1. Al<sub>3</sub>PAsSb (space group P1), neutral missing aluminum atom (v<sub>Al</sub>) (site 1 of 6), 48-atom supercell: DFT-r2SCAN average outward relaxation of the first-neighbor shell around the defect -0.010 Å, displacement d<sub>max</sub> of the most displaced host atom 0.169 Å
2. Al<sub>5</sub>As<sub>3</sub>Se<sub>3</sub> (space group Pm), neutral missing arsenic atom (v<sub>As</sub>) (site 2 of 2), 33-atom supercell: DFT-r2SCAN average outward relaxation of the first-neighbor shell around the defect -0.086 Å, displacement d<sub>max</sub> of the most displaced host atom 0.801 Å
3. La<sub>8</sub>As<sub>3</sub>PSe<sub>4</sub> (space group R-3m), neutral phosphorus antisite on the arsenic site (P<sub>As</sub>), 32-atom supercell: DFT-r2SCAN average outward relaxation of the first-neighbor shell around the defect -0.041 Å, displacement d<sub>max</sub> of the most displaced host atom 0.042 Å
4. Ti<sub>6</sub>AlAs<sub>2</sub> (space group P31m), neutral missing arsenic atom (v<sub>As</sub>), 27-atom supercell: DFT-r2SCAN average outward relaxation of the first-neighbor shell around the defect -0.044 Å, displacement d<sub>max</sub> of the most displaced host atom 0.322 Å